{"compound": "Zn8Pd4Y", "space_group": "C2/m, No. 12", "system": "Al dopant on a Zn site (Al_Zn) (12-fold site), 1 in 16", "method": "HSE06 hybrid DFT", "substitution energy E_sub [eV]": -0.59}
{"compound": "SnZrS4", "space_group": "Pmn2_1, No. 31", "system": "Mo dopant on a Sn site (Mo_Sn), 1 in 4", "method": "HSE06 hybrid DFT", "remark": "doubtful: it includes the strain energy of another functional's geometry", "substitution energy E_sub [eV]": -0.14}
{"compound": "InHg2CuS4", "space_group": "Pmn2_1, No. 31", "system": "Pb dopant on a Cu site (Pb_Cu), 1 in 4", "method": "r²SCAN-L", "remark": "doubtful: it includes the strain energy of another functional's geometry", "substitution energy E_sub [eV]": 0.72}
{"compound": "Hf5Ge3", "space_group": "P63/mcm", "system": "Au substituting for Hf (15-fold site), 1 in 20", "method": "SevenNet-0 (machine-learned potential)", "substitution energy E_sub [eV]": 1.01}
{"compound": "ordered Cd0.75Hg0.25Te", "space_group": "I-42m, No. 121", "system": "Bi dopant on a Te site (Bi_Te), 1 in 16", "method": "r2SCAN meta-GGA", "substitution energy E_sub [eV]": 1.81}
{"compound": "NbMo3Se6Te2", "space_group": "P3m1", "system": "P substituting for Te (site 1 of 2), 1 in 8", "method": "r²SCAN+rVV10", "substitution energy E_sub [eV]": 0.47}
{"compound": "Ni3In", "space_group": "Pm-3m", "system": "Cd substituting for In, 1 in 8", "method": "BLYP", "remark": "doubtful: it includes the strain energy of another functional's geometry", "substitution energy E_sub [eV]": 0.31}
{"compound": "Ga2AuAgSe4", "space_group": "I-4, No. 82", "system": "Cd dopant on an Ag site (Cd_Ag), 1 in 5", "method": "PBEsol+D3(BJ)", "remark": "doubtful: it includes the strain energy of another functional's geometry", "substitution energy E_sub [eV]": 0.02}
{"compound": "Sn2CuAu", "space_group": "P1, No. 1", "system": "Ge dopant on a Sn site (Ge_Sn) (site 3 of 6), 1 in 12", "method": "HSE06 hybrid DFT", "substitution energy E_sub [eV]": 0.52}
{"compound": "alpha-P3N5", "space_group": "C2/c, No. 15", "system": "C dopant on a N site (C_N) (site 2 of 3), 1 in 20", "method": "HSE06 hybrid DFT", "substitution energy E_sub [eV]": 3.76}
{"compound": "Cu4CaSi3", "space_group": "P4/mmm, No. 123", "system": "Bi dopant on a Si site (Bi_Si) (5-fold site), 1 in 12", "method": "DFT-LDA", "remark": "doubtful: it includes the strain energy of another functional's geometry", "substitution energy E_sub [eV]": 0.75}
{"compound": "In4N2PAs", "space_group": "P3m1, No. 156", "system": "Si dopant on a P site (Si_P), 1 in 4", "method": "SOGGA11", "remark": "doubtful: it includes the strain energy of another functional's geometry", "substitution energy E_sub [eV]": 1.43}